Computed values

H interstitial in amorphous In-Ga-Sn-O (In:Ga:Sn = 4:1:1) was studied in r2SCAN + transition-state theory (remark: a learned potential made the glass; the activation energy is too high, to judge by measurements on In-Ga-Zn oxides), where its standard deviation across samples of the Arrhenius activation energy of defect diffusion, charge state +1, 100 to 400 °C equals 0.11 eV. Within HSE06 + transition-state theory with r2SCAN prefactors, O-site vacancy in amorphous quaternary In–Ga–Zn–O, In:Ga:Zn = 3:2:1 (remark: a learned potential made the glass; not checked against measurements) is found to have a standard deviation across samples of the Arrhenius activation energy of defect diffusion, charge state +2, 100 to 400 °C of 0.23 eV. O-site vacancy in amorphous quaternary In–Ga–Zn–O, In:Ga:Zn = 5:1:3 was studied in HSE06 (relaxed in HSE06) + transition-state theory with r2SCAN prefactors (remark: a learned potential made the glass; not checked against measurements), where its standard deviation across samples of the Arrhenius activation energy of defect diffusion, charge state +2, 100 to 400 °C equals 0.20 eV.